Calculated properties

Compound & Space group & Case & Method & Result \\
\hline
Si₃GeSn₂ & P3m1, trigonal & neutral germanium vacancy defect, vs. pure elements, 24 atoms/cell & DFT-PBE & energy of formation 1.56 eV \\
SiSSe & P3m1, trigonal & 2D form, 3-layer slab & PBEsol+D3(BJ) & theoretical minimum direct energy gap 0.923 eV \\
zirconium dioxide (ZrO₂) & - & (001) thin film, about 8 Å thick, with hafnium in place of the outermost zirconium & DFT-PBEsol & ionisation energy 5.35 eV \\
lithium iron arsenide (LiFeAs) & P4/nmm, tetragonal & indium substituting for lithium, sublattice concentration 1/8 & DFT-PBEsol & energy of substitution 1.38 eV \\